Calculated properties

HSE06@PBE run on FGeKO3Sr (space group #187) finished: theoretical energy gap = 4.5 eV
HSE06 run on MgYAg2 (space group P4/mmm) finished: theoretical energy gap = 0.0 eV
HSE06 run on K2LaNb5O15 (space group P4/mbm), -1.2% biaxial strain in the (001) plane finished: theoretical energy gap = 3.3 eV
M06-SX run on MgHg5Te6 (space group P3m1), +0.5% uniaxial strain along [11-20] finished: theoretical energy gap = 0.4 eV
evGW@r2SCAN run on Mg2P3Sb (space group #36) finished: theoretical energy gap = 2.0 eV
optB86b-vdW run on CoFeNi10Pd4 (space group #12), +1% [010] uniaxial strain finished: theoretical energy gap = 0.0 eV
rVV10 run on C10H4Br2N4S4 (space group #14) finished: theoretical energy gap = 1.2 eV
HSE06 run on Ag2AsMn2S6 (space group #12), FM finished: theoretical energy gap = 0.0 eV